Computed values

r²SCAN+rVV10 run on CuLa₄Te₃ in No. 65 finished: mean Bader charge (La) = 1.47 e, mean Bader charge (Cu) = -1.63 e, mean Bader charge (Te) = -1.41 e
r²SCAN run on NiRh₄Sn₃Sr₂ in No. 115 finished: mean Bader charge (Sr) = 1.41 e, mean Bader charge (Ni) = -0.06 e, mean Bader charge (Rh) = -0.88 e, mean Bader charge (Sn) = 0.25 e
r²SCAN+U run on F₆FrMo in No. 71 finished: mean Bader charge (Fr) = 0.99 e, mean Bader charge (Mo) = 3.01 e, mean Bader charge (F) = -0.67 e
r²SCAN run on Co₃Pt₄V₂ in No. 12 finished: mean Bader charge (V) = 1.30 e, mean Bader charge (Co) = 0.26 e, mean Bader charge (Pt) = -0.84 e
r²SCAN+rVV10 run on Br₂FPZn₃ in No. 6 finished: mean Bader charge (Zn) = 0.91 e, mean Bader charge (P) = -0.86 e, mean Bader charge (Br) = -0.56 e, mean Bader charge (F) = -0.76 e
r²SCAN run on CoFeNb in No. 74 finished: mean Bader charge (Nb) = 0.81 e, mean Bader charge (Fe) = -0.24 e, mean Bader charge (Co) = -0.58 e
r²SCAN run on GaHfPd₂ in No. 194 finished: mean Bader charge (Pd) = -1.08 e, mean Bader charge (Hf) = 1.84 e, mean Bader charge (Ga) = 0.31 e
r²SCAN+rVV10 run on CuPaRbS₃ in No. 63 finished: mean Bader charge (Rb) = 0.83 e, mean Bader charge (Cu) = 0.43 e, mean Bader charge (Pa) = 2.19 e, mean Bader charge (S) = -1.15 e
r²SCAN+rVV10 run on O in No. 69 finished: mean Bader charge (O) = 0.00 e
r²SCAN run on Mg₂NbPt₃ in No. 123 finished: mean Bader charge (Mg) = 1.61 e, mean Bader charge (Nb) = 1.24 e, mean Bader charge (Pt) = -1.49 e
r²SCAN run on AlLa₂Pd₄Sn in No. 164 finished: mean Bader charge (La) = 1.57 e, mean Bader charge (Pd) = -1.10 e, mean Bader charge (Al) = 1.15 e, mean Bader charge (Sn) = 0.10 e
r²SCAN run on Ba₄Nb₂O₁₂Te in No. 160 finished: mean Bader charge (Ba) = 1.62 e, mean Bader charge (Nb) = 2.77 e, mean Bader charge (Te) = 3.36 e, mean Bader charge (O) = -1.28 e
r²SCAN run on Au₃Cu₂Zn₂ in No. 12 finished: mean Bader charge (Cu) = 0.14 e, mean Bader charge (Au) = -0.43 e, mean Bader charge (Zn) = 0.51 e
r²SCAN run on Ru₃Sc₂V in No. 65 finished: mean Bader charge (Sc) = 1.49 e, mean Bader charge (V) = 1.11 e, mean Bader charge (Ru) = -1.36 e
r²SCAN+U+rVV10 run on CuAl2Cl8 in P21/c finished: mean Bader charge (Cu) = 1.03 e, mean Bader charge (Al) = 2.45 e, mean Bader charge (Cl) = -0.74 e
r²SCAN+U run on B₂Ca₂MnO₆ in No. 2 finished: mean Bader charge (Ca) = 1.63 e, mean Bader charge (Mn) = 1.56 e, mean Bader charge (B) = 2.39 e, mean Bader charge (O) = -1.60 e
r²SCAN run on O₆Pd₃Sn in No. 65 finished: mean Bader charge (Pd) = 1.16 e, mean Bader charge (Sn) = 2.43 e, mean Bader charge (O) = -0.98 e
r²SCAN+rVV10 run on CsBeAs in C2/m finished: mean Bader charge (Cs) = 0.73 e, mean Bader charge (Be) = 1.56 e, mean Bader charge (As) = -2.29 e
r²SCAN+rVV10 run on C₅H₄N₂O₂ in No. 62 finished: mean Bader charge (C) = 0.80 e, mean Bader charge (H) = 0.27 e, mean Bader charge (O) = -1.24 e, mean Bader charge (N) = -1.28 e
r²SCAN run on CoGaNiZn in No. 216 finished: mean Bader charge (Co) = -0.13 e, mean Bader charge (Ni) = -0.35 e, mean Bader charge (Zn) = 0.24 e, mean Bader charge (Ga) = 0.25 e
r²SCAN run on WO2(TeO3) in Cc finished: mean Bader charge (W) = 3.14 e, mean Bader charge (Te) = 2.53 e, mean Bader charge (O) = -1.14 e
r²SCAN run on HfGe(BO3)2 in R-3 finished: mean Bader charge (Hf) = 2.80 e, mean Bader charge (Ge) = 1.43 e, mean Bader charge (B) = 2.42 e, mean Bader charge (O) = -1.51 e
r²SCAN+rVV10 run on SrGdCuTe3 in Cmcm finished: mean Bader charge (Sr) = 1.50 e, mean Bader charge (Gd) = 1.73 e, mean Bader charge (Cu) = 0.14 e, mean Bader charge (Te) = -1.12 e
r²SCAN run on Cu₆SnZn in No. 187 finished: mean Bader charge (Cu) = -0.08 e, mean Bader charge (Zn) = 0.23 e, mean Bader charge (Sn) = 0.27 e
r²SCAN run on HfMg₁₄Y in No. 38 finished: mean Bader charge (Y) = 0.90 e, mean Bader charge (Mg) = 0.31 e, mean Bader charge (Hf) = -5.29 e
r²SCAN run on Remeika phase Co₄Nd₃Sn₁₃ in No. 223 finished: mean Bader charge (Nd) = 1.45 e, mean Bader charge (Co) = -0.55 e, mean Bader charge (Sn) = -0.16 e
r²SCAN+rVV10 run on FrLiS in No. 129 finished: mean Bader charge (Fr) = 0.73 e, mean Bader charge (Li) = 0.88 e, mean Bader charge (S) = -1.61 e
r²SCAN run on As₄Ca₃Si in No. 62 finished: mean Bader charge (Ca) = 1.44 e, mean Bader charge (Si) = 1.19 e, mean Bader charge (As) = -1.38 e
r²SCAN run on ZrNi12Al3 in P4/mmm finished: mean Bader charge (Zr) = 1.56 e, mean Bader charge (Ni) = -0.63 e, mean Bader charge (Al) = 2.01 e
r²SCAN run on Au₂ScSi in No. 63 finished: mean Bader charge (Sc) = 1.68 e, mean Bader charge (Au) = -0.96 e, mean Bader charge (Si) = 0.24 e
r²SCAN run on BiPd₁₂Y₃ in No. 123 finished: mean Bader charge (Y) = 1.74 e, mean Bader charge (Pd) = -0.49 e, mean Bader charge (Bi) = 0.71 e
r²SCAN run on AlMgPd in No. 62 finished: mean Bader charge (Mg) = 1.58 e, mean Bader charge (Pd) = -2.87 e, mean Bader charge (Al) = 1.29 e